First-principles data

At the DFT-LDA level, tetragonal Cu9In2Ge (copper indium germanide) [No. 123] ((110) plane strained biaxially by -1%) shows a volume of 13 Å³/atom.

At the SevenNet-l3i5 (machine-learned potential) level, tetragonal Ce2Co2TiGeH2 [No. 99] shows a formation energy of -0.4 eV/atom.

According to GGA-PBEsol, tetragonal Hf-Ir compound HfIr [No. 123] (with the lattice vectors of NbIr) has an elastic Debye temperature of 246.2 K.

According to rev-vdW-DF2, W3SSe5 [Cm] has a theoretical smallest direct gap of 1.626 eV.